DFT results

N12-SX gives AlVO4 in I41/amd an onset of strong absorption (10 per μm) of 4.708 eV, a reflectance at 589 nm of 13.00 %, a refractive index at 589 nm of 2.128, an extinction coefficient at 589 nm of 0.000, a refractive index at 193 nm of 2.231 and an extinction coefficient at 193 nm of 0.869. DFT (PBEsol) predicts that CaSrNI in P-6m2 has a bulk modulus of 51 GPa. DFT (r2SCAN) predicts that CrCdSi4O10 in P4/ncc (at the lattice parameters of MgCrSi4O10) has a magnetic moment of 0.25 μB per atom. TM gives Mn2Lu2O3Se2 in I4/mmm (remark: not the ground state) a density of states within about 0.2 eV of the Fermi level of 0.240 states/eV per atom, a spin polarisation near the Fermi level of -31.08 % and a largest spin moment on one atom of 3.330 μB. HSE06+D3 predicts that SnBiSe3 in R-3 (-1.6% biaxial strain in the (0001) plane) has a lattice constant a of 6.911 Å, a lattice constant c of 21.30 Å, a density of 6.383 g/cm³, a mean distance to the nearest neighbour of 2.618 Å, a shortest distance from Bi to its first shell of neighbours of 2.939 Å and a longest distance from Bi to its first shell of neighbours of 2.989 Å. SevenNet-l3i5 (machine-learned potential) gives Zn2SnCdTe4 in C2 a volume of 34.9 Å³ per atom. PET-OMat-S (machine-learned potential) predicts that Al4Fe5Si in P4/mmm has a lowest optical phonon at the zone centre (negative if imaginary) of 105.5 cm⁻¹. HSE06+D3(BJ) gives Pt2PdSe6 in P-31c a calculated band gap of 0.00 eV. DFT (PBEsol) predicts that Mg7Tl in P-6m2 has a density of states within about 0.2 eV of the Fermi level of 0.413 states/eV per atom, a shear modulus (Hill average) of 16.46 GPa, a Young's modulus (Hill average) of 43.19 GPa, an elastic constant C11 of 58.46 GPa, an elastic constant C12 of 25.07 GPa and an elastic constant C13 of 29.96 GPa. PET-OMAD-S+D3(BJ) (machine-learned potential) gives sulfur in P21/c (-1.2% [001] uniaxial strain) an energy relative to the unstrained cell of 0.145 meV/atom and a uniaxial stress, positive in tension of -0.198 GPa. DFT (PBEsol) gives AgZn2S4 in Fd-3m a density of states within about 0.4 eV of the Fermi level of 0.818 states/eV per atom. MN15 predicts that C12H14Cl4N4O2Pt in P-1 has a calculated smallest direct gap of 4.779 eV. DFT (PBEsol) gives Ge4Si7C in Pm a volume of 18.9 Å³ per atom. DFT (r2SCAN) gives TaRuPb2O6 in P4/mmm (under biaxial strain of +2% in the (110) plane, other dimensions fixed) a magnetic moment of 0.10 μB per atom. BLYP gives SnIn2Co6Sb in P-6m2 a density of states within about 0.2 eV of the Fermi level of 1.569 states/eV per atom, a spin polarisation near the Fermi level of -59.17 % and a largest spin moment on one atom of 1.215 μB. PET-OMat-S (machine-learned potential) predicts that Cu2VGe in I4/mmm has an elastic constant C44 of 15.27 GPa and a Poisson's ratio (Hill average) of 0.428.